* Cs₅RbCl₆ in P-3m1: MACE-MPA-0 (machine-learned potential) (remark: without LO-TO splitting) highest zone-center phonon frequency 147 cm-1
* BeAgGaS3 in P-1: LDA (remark: without LO-TO splitting) highest zone-center phonon frequency 636 cm-1
* Fe₂PtNi in C2/m: PBE (remark: without LO-TO splitting) highest zone-center phonon frequency 245 cm-1
* FeNiB in Ima2: SevenNet-0 (machine-learned potential) (remark: without LO-TO splitting) highest zone-center phonon frequency 544 cm-1